Calculated properties

crystal	space group	system	theory	remark	result
Rb2NiH4	I4/mmm, tetragonal	-	PET-OMat-S (machine-learned potential)	without LO-TO splitting	highest-frequency Γ mode without LO–TO splitting 1774 cm⁻¹
CIP	Pmmn, orthorhombic	-	DFT (LDA)	-	effective mass of electrons 0.78 m0
CdSnZn2O4	P2/m	-	DFT-r2SCAN	-	E_f -1.20 eV per atom
C4H20B4F2N2O6	P-1, triclinic	under an applied pressure of 3 GPa	HSE06+D3(BJ)	doubtful	harmonic mean of the directional hole effective masses 6.062 m0